Simulation summary

formula; space group; theory; result
Fe8Mo3W; P3m1, #156; DFT-r2SCAN; states at the Fermi level 0.69 per eV per atom
Co2WB4; Immm, #71; DFT-r2SCAN; "nearest neighbours (B–B) 1.78 Å; nearest neighbours (Co–B) 2.01 Å; nearest neighbours (W–B) 2.34 Å"